LDA gives wurtzite-type Zn₀.₆₇Mg₀.₃₃O containing La at 4.17% of cation sites and charge-balancing cation vacancies at 2.08% of cation sites (stress-free, one quasi-random Zn29Mg16La2O48 cell, uniform polarization reversal through the layered hexagonal structure) (remark: the same calculation in r2SCAN+rVV10 missed its lab check; real films switch at far lower fields) a forward-switching intrinsic Ec, from the steepest gradient of the energy–polarization path of 9.8 MV/cm and an intrinsic switching field from the maximum slope of the energy path, backward of 9.9 MV/cm.
PBEsol gives polar orthorhombic (Pca21) Hf0.75Zr0.25O2 with Sr on 6.25% of the cation sites and compensating vacancies on 3.12% of the O sites (stress-free, one quasi-random Hf23Zr7Sr2O62 cell, uniform polarization reversal through the tetragonal structure) (remark: the same calculation in r2SCAN+rVV10 missed its lab check; the tetragonal structure is distorted; real films switch at far lower fields) a forward-switching intrinsic Ec, from the steepest gradient of the energy–polarization path of 13.5 MV/cm and an intrinsic switching field from the maximum slope of the energy path, backward of 8.3 MV/cm.
r²SCAN+rVV10 predicts that polar orthorhombic (Pca21) ZrO2 with Ce on 12.5% of the cation sites ((111) film at 0% biaxial strain, one quasi-random Zr28Ce4O64 cell, uniform polarization reversal with oxygen crossing the cation planes, through Pbcm) (remark: this method missed its lab check; real films switch at far lower fields) has a forward-switching intrinsic Ec, from the steepest gradient of the energy–polarization path of 12.9 MV/cm and an intrinsic switching field from the maximum slope of the energy path, backward of 12.9 MV/cm.
r²SCAN+rVV10 gives polar orthorhombic (Pca21) Hf0.5Zr0.5O2 with Mg on 6.25% of the cation sites and compensating vacancies on 3.12% of the O sites ((001) film at 0% biaxial strain, one quasi-random Hf15Zr15Mg2O62 cell, uniform polarization reversal through the tetragonal structure) (remark: this method missed its lab check; the tetragonal structure is distorted; real films switch at far lower fields) a forward-switching intrinsic Ec, from the steepest gradient of the energy–polarization path of 11.0 MV/cm and an intrinsic switching field from the maximum slope of the energy path, backward of 8.8 MV/cm.
r2SCAN predicts that the polar o-phase of Hf₀.₅Zr₀.₅O₂ (Pca2₁) ((101) film at 0% biaxial strain, one quasi-random Hf16Zr16O64 cell, uniform polarization reversal with oxygen crossing the cation planes, through Pbcm) (remark: the same calculation in r2SCAN+rVV10 missed its lab check; real films switch at far lower fields) has a forward-switching intrinsic Ec, from the steepest gradient of the energy–polarization path of 16.9 MV/cm and an intrinsic switching field from the maximum slope of the energy path, backward of 16.9 MV/cm.
PBEsol gives Zn and Hf co-doped wurtzite Al₀.₆₇Sc₀.₃₃N (2.08% and 2.08% of cation sites, respectively) (stress-free, one quasi-random Al30Sc16HfZnN48 cell, uniform polarization reversal through the layered hexagonal structure) (remark: the same calculation in r2SCAN+rVV10 missed its lab check; real films switch at far lower fields) a forward-switching intrinsic Ec, from the steepest gradient of the energy–polarization path of 7.8 MV/cm and an intrinsic switching field from the maximum slope of the energy path, backward of 6.9 MV/cm.
LDA predicts that polar orthorhombic (Pca21) Hf0.5Zr0.5O2 with Ce on 12.5% of the cation sites ((111) film at -2% biaxial strain, one quasi-random Hf14Zr14Ce4O64 cell, uniform polarization reversal with the polar and spacer layers swapping roles) (remark: the same calculation in r2SCAN+rVV10 missed its lab check; real films switch at far lower fields) has a forward-switching intrinsic Ec, from the steepest gradient of the energy–polarization path of 6.3 MV/cm and an intrinsic switching field from the maximum slope of the energy path, backward of 4.8 MV/cm.
PBEsol predicts that La- and Ta-codoped o-HfO₂ (Pca2₁), La at 6.25% and Ta at 6.25% of the cation sublattice ((001) film at -2% biaxial strain, one quasi-random Hf28La2Ta2O64 cell, uniform polarization reversal with the polar and spacer layers swapping roles) (remark: the same calculation in r2SCAN+rVV10 missed its lab check; real films switch at far lower fields) has a forward-switching intrinsic Ec, from the steepest gradient of the energy–polarization path of 14.2 MV/cm and an intrinsic switching field from the maximum slope of the energy path, backward of 15.2 MV/cm.
PBEsol gives wurtzite AlN with Mg on 16.7% of the cation sites and Zr on 16.7% of the cation sites ((0001) film at +1% biaxial strain, one quasi-random Al32Mg8Zr8N48 cell, uniform polarization reversal through the layered hexagonal structure) (remark: the same calculation in r2SCAN+rVV10 missed its lab check; real films switch at far lower fields) a forward-switching intrinsic Ec, from the steepest gradient of the energy–polarization path of 17.0 MV/cm and an intrinsic switching field from the maximum slope of the energy path, backward of 16.5 MV/cm.
PBEsol gives polar o-Hf₀.₅Zr₀.₅O₂ with 3.12% of the cations replaced by Ba and 1.56% of the O sites left vacant as compensation ((111) film at +1% biaxial strain, one quasi-random Zr16Hf15BaO63 cell, uniform polarization reversal with oxygen crossing the cation planes, through Pbcm) (remark: the same calculation in r2SCAN+rVV10 missed its lab check; real films switch at far lower fields) a forward-switching intrinsic Ec, from the steepest gradient of the energy–polarization path of 17.6 MV/cm and an intrinsic switching field from the maximum slope of the energy path, backward of 16.3 MV/cm.
PBEsol gives Na and In co-doped wurtzite ZnO (4.17% and 4.17% of cation sites, respectively) (stress-free, one quasi-random Zn44Na2In2O48 cell, uniform polarization reversal through the layered hexagonal structure) (remark: the same calculation in r2SCAN+rVV10 missed its lab check; real films switch at far lower fields) a forward-switching intrinsic Ec, from the steepest gradient of the energy–polarization path of 15.9 MV/cm and an intrinsic switching field from the maximum slope of the energy path, backward of 15.4 MV/cm.
PBEsol predicts that Pca2₁ Hf₀.₇₅Zr₀.₂₅O₂ with 6.25% Ge on the cation sites (stress-free, one quasi-random Hf23Zr7Ge2O64 cell, uniform polarization reversal with the polar and spacer layers swapping roles) (remark: the same calculation in r2SCAN+rVV10 missed its lab check; another path to the same state is lower; real films switch at far lower fields) has a forward-switching intrinsic Ec, from the steepest gradient of the energy–polarization path of 10.3 MV/cm and an intrinsic switching field from the maximum slope of the energy path, backward of 10.8 MV/cm.